First-principles data

According to r2SCAN, Cu<sub>3</sub>RuZr<sub>4</sub> (space group P4/mmm) has an interband ε2 (0.5 eV) of 97, an interband ε2 (0.75 eV) of 46, an interband ε2 (1 eV) of 32, an interband ε2 (1.25 eV) of 30, an interband ε2 (1.5 eV) of 28 and an interband ε2 (2 eV) of 15.